First-principles data

formula; space group; functional; remark; result
AlCo₂Ta; Fm3̄m, No. 225; r2SCAN meta-GGA; -; volume 12.9 Å³/atom
(021)-oriented Cu₃LiMgS₇Si₂ surface; Cc, No. 9; r2SCAN meta-GGA; may be polar; surface energy 0.53 J/m2
TiTaNbC3; Imm2; DFT-LDA; -; formation energy -0.80 eV/atom
BiO₇Y₃; Cmcm, No. 63; r2SCAN meta-GGA; -; bulk modulus 157 GPa
AlAs; Pbam; r2SCAN+rVV10; -; net magnetic moment 0.00 μB/atom
Ga₆La₄O₁₅; Ima2, No. 46; HSE06 hybrid DFT; -; calculated band gap 4.78 eV
CdInPTe; R3m, No. 160; r2SCAN+rVV10; -; "density 5.42 g/cm³; energy above competing phases 67 meV/atom; cohesive energy 2.87 eV/atom"
(001)-oriented BaO₂Y₂ surface; I4/mmm, No. 139; r2SCAN+rVV10; -; surface energy 0.75 J/m2
SrBi2O4; P42/mbc; HSE06 hybrid DFT; -; calculated least direct gap 3.67 eV
portlandite (CaH₂O₂); -; HSE06 hybrid DFT; -; calculated band gap 6.13 eV
CoFe₃N; Pm3̄m, No. 221; r2SCAN meta-GGA; -; net magnetic moment 1.98 μB/atom
Ti2BC; C2/m; r2SCAN meta-GGA; -; bulk modulus 208 GPa